cubic potassium tantalate, relaxed from P4mm by DFT-HSE06 -> computed band gap 3.52 eV; vs experiment: band gap 3.4 eV
TiNbGa6 (P4/mmm), on the lattice of TiNbAl6 by DFT-HSE06 -> computed band gap 0.00 eV
TaSi (I4$_{1}$md, No. 109) by DFT-HSE06 -> computed band gap 0.00 eV
LiRhSe$_{2}$ (R$\bar{3}$m, No. 166) by DFT-r2SCAN -> computed band gap 0.89 eV
ZrSiC$_{2}$ (P6$_{3}$mc, No. 186), (0001) in-plane biaxial strain of -2.25% by DFT-HSE06 -> computed band gap 1.44 eV
Ga$_{2}$GeSb$_{2}$Te$_{7}$ (P$\bar{3}$m1, No. 164), using the Sc$_{2}$GeSb$_{2}$Te$_{7}$ cell parameters by r²SCAN+rVV10 -> computed band gap 0.00 eV
YZrB4 (Immm) by HISS -> computed band gap 0.00 eV
WSn$_{3}$S$_{3}$Se$_{5}$ (P3m1, No. 156) by rVV10 -> computed band gap 0.00 eV
Ta2NbRu3Ni3Cu3 (P-1) by DFT-HSE06 -> computed band gap 0.00 eV
BaCN2 (R-3m), +0.5% biaxial strain in the (0001) plane by evGW0@r²SCAN -> computed band gap 4.58 eV
Ca$_{2}$Sn$_{3}$O$_{8}$ (C2/m, No. 12), +2% strain applied along the [010] axis by AM05 -> computed band gap 2.65 eV
ordered CsNa$_{0.5}$Li$_{0.5}$Se (P$\bar{4}$m2, No. 115) by PBEsol+SOC -> computed band gap 2.03 eV
SnCl$_{2}$ (stannous chloride) (C2/m, No. 12) by HISS -> computed band gap 3.07 eV; vs experiment: SnCl2 (Pnma): band gap 3.9 eV
ordered RbCl$_{0.25}$Br$_{0.75}$ (Pm$\bar{3}$m, No. 221) by vdW-DF2 -> computed band gap 3.92 eV
ThCr2Si2-type GdIr$_{2}$Si$_{2}$, (001) in-plane biaxial strain of -1% by DFT-PBEsol -> computed band gap 0.00 eV
ordered SbSeBr$_{0.25}$Cl$_{0.75}$ (P3m1, No. 156) by r²SCAN+D3(BJ) -> computed band gap 1.14 eV